DFT results

HSE06 predicts that lithium incorporated on the platinum sublattice in MnP-type PtSi (1 in 16) (remark: doubtful: it includes the strain energy of another functional's geometry) has an energy of substitution of 1.35 eV.

r2SCAN predicts that Nb3CrAl2C2 (space group P3m1) has an electronic density of states near the Fermi level (within about 0.4 eV) of 0.442 states/eV per atom.

r2SCAN+D3(BJ) predicts that antimony incorporated on the sulfur sublattice (site 3 of 5) in Sn$_4$S$_5$SeTe$_2$ (space group Pm) (1 in 10) has an electronic density of states near the Fermi level (within about 0.4 eV) of 0.227 states/eV per atom.

r2SCAN+D3(BJ) predicts that a neutral tellurium-site vacancy (site 1 of 2) in Hf$_3$SSe$_3$Te$_2$ (space group P3m1) (36-atom cell) has an avg. 1NN radial relaxation around the defect (+ outward, − inward) of -0.029 Å and a displacement d$_{max}$ of the most displaced host atom of 0.055 Å.

r2SCAN predicts that a (010) slab of MoRuNi (space group P2$_1$/m) (8.4 Å film) has a specific surface energy of 2.62 J/m².

HSE06 gives the neutral boron interstitial in SiO$_2$ (space group P1) (24-atom cell, Si-rich) (remark: doubtful: it includes the strain energy of another functional's geometry) an energy of formation of 3.67 eV.

PBEsol predicts that the (110) surface of Ti4AgAl5 (space group P4/mmm) (8.0 Å film) has an electronic density of states near the Fermi level (within about 0.2 eV) of 0.888 states/eV per atom.

r2SCAN gives neutral interstitial nitrogen in Th$_3$N$_4$ (space group R$\bar{3}$m) (28-atom cell) a displacement d$_{max}$ of the most displaced host atom of 0.273 Å.

HSE06 gives phosphorus incorporated on the oxygen sublattice in K$_2$H$_2$MnOF$_5$ (space group P2$_1$/m) (1 in 4) (remark: not the ground state) a calculated width of the largest electronic gap close to E$_F$ of 2.925 eV, a calculated highest occupied to lowest unoccupied eigenvalue gap of 2.925 eV, a total spin magnetic moment of the cell of 17 μ_B and a largest local magnetic moment (spin contribution) of 3.464 μ_B.

PET-OMat-S (machine-learned potential) gives Cd$_4$HgS$_3$Te$_2$ (space group Cm) an incompressibility of 44 GPa.

HSE06 gives the (11-20) surface of MgZn3S3Se (space group P3m1) (9.7 Å film) an electron affinity (EA) of 3.13 eV.

r2SCAN predicts that SrO$_3$ (space group Aea2) has a directionally averaged hole effective mass (harmonic mean) of 2.106 m₀, a Hill-averaged shear modulus G$_H$ of 19.51 GPa, a Hill-averaged Young's modulus of 53.30 GPa, a Poisson's ratio (Voigt–Reuss–Hill average) of 0.365, a polycrystalline P-wave velocity of 4.838 km/s and a shear sound speed (polycrystalline) of 2.227 km/s.

LDA (VWN) predicts that an ultrathin sheet of ordered GaTe$_{0.5}$Se$_{0.5}$ (space group Pnma) (2 layers) has a directionally averaged hole effective mass (harmonic mean) of 1.904 m₀.

HSE06 predicts that a thin (001)-oriented layer of Ir$_2$Rh (about 11 Å thick, with Co for the outermost Rh) has a calculated energy band gap of 0.00 eV.

r2SCAN predicts that the Ag_Cu defect in MgCuO2 (space group Cmme) (1 out of 8) has an energy of substitution of 1.54 eV.

HISS gives a (100) slab of LaRhNiP$_2$ (space group P4/nmm) (12.2 Å film) an electronic density of states near the Fermi level (within about 0.2 eV) of 0.252 states/eV per atom.

r2SCAN gives a (100) slab of Ag$_2$Al (space group P4/nmm) (5.7 Å film) an electronic density of states near the Fermi level (within about 0.2 eV) of 0.292 states/eV per atom.

GFN1-xTB (tight binding) gives a neutral As-on-P antisite in B2PAs (space group Cm) (under +1.2% of biaxial strain in the (10-10) plane ({211} on the underlying cubic axes), 36-atom cell) a calculated width of the largest electronic gap close to E$_F$ of 1.450 eV and a calculated highest occupied to lowest unoccupied eigenvalue gap of 1.450 eV.

HSE06 gives lithium incorporated on the silver sublattice (site 2 of 2) in KAgCdSe$_2$ (space group P$\bar{1}$) (1 in 6) a calculated width of the largest electronic gap close to E$_F$ of 2.489 eV and a calculated highest occupied to lowest unoccupied eigenvalue gap of 2.489 eV.

HSE06 predicts that a (010) slab of ScZr$_4$In (space group Cmmm) (7.1 Å film) has an electronic density of states near the Fermi level (within about 0.2 eV) of 1.537 states/eV per atom.

MACE-MPA-0 (machine-learned potential) predicts that tungsten incorporated on the niobium sublattice in TiNbCo$_6$ (space group P$\bar{6}$m2) (1 in 6) has an energy of substitution of 0.02 eV.

r2SCAN predicts that tin incorporated on the bismuth sublattice in NaMnBi (space group P4/nmm) (1 in 8) (remark: doubtful) has an energy of substitution of 0.84 eV.

r2SCAN predicts that tantalum incorporated on the aluminum sublattice (site 2 of 2) in D022 VAl$_3$ (space group I4/mmm) (1 in 27) has an electronic density of states near the Fermi level (within about 0.4 eV) of 0.341 states/eV per atom.

HSE06 gives a neutral phosphorus-site vacancy (site 3 of 4) in InGa$_6$P$_7$ (space group P1) (28-atom cell) a calculated width of the largest electronic gap close to E$_F$ of 1.082 eV and a calculated highest occupied to lowest unoccupied eigenvalue gap of 0.000 eV.

PBEsol gives a neutral Cd-on-Zn antisite in CdHg2ZnTe4 (space group P-4m2) (32-atom cell, from the pure elements) an energy of formation of 0.00 eV.

MGGAC predicts that a (10$\bar{1}$0) slab of Zr$_3$Ti$_3$GeSi$_2$ (space group P$\bar{6}$2m) (12.2 Å film) has an electronic density of states near the Fermi level (within about 0.2 eV) of 0.838 states/eV per atom.

r2SCAN predicts that Fe3ZnAl4 (space group P4/mmm) (remark: doubtful) has an electronic density of states near the Fermi level (within about 0.4 eV) of 0.526 states/eV per atom, a near-E$_F$ spin polarization of -2.27 % and a largest local magnetic moment (spin contribution) of 2.434 μ_B.

SOGGA gives a neutral Nb interstitial in Nb5Ga2Sb (space group I4/mcm) (32-atom cell, from the pure elements) (remark: doubtful: it includes the strain energy of another functional's geometry) an energy of formation of 4.17 eV.

PBEsol gives a neutral gold-on-magnesium antisite defect in MgAu$_3$Cu (space group C2/c) (30-atom cell, from the pure elements) an energy of formation of 1.32 eV.

r2SCAN predicts that a (100) slab of Hf$_2$WSi$_2$ (space group P4/mbm) (6.6 Å film) has an average distance from each atom to its closest neighbor of 2.572 Å, a slab thickness d between the centres of the outermost atoms of 5.343 Å and a shortest interatomic distance of 2.471 Å.

MS1 predicts that a neutral indium-site vacancy (site 3 of 3) in KIn$_5$S$_8$ (space group C2/m) (28-atom cell) (remark: doubtful: the cell, or its vacuum, may be too small for this result) has a largest local magnetic moment (spin contribution) of 0.293 μ_B.

HSE12s gives a (001) slab of MoCo$_8$ (space group I4/mmm) (3.5 Å film) a calculated energy band gap of 0.00 eV.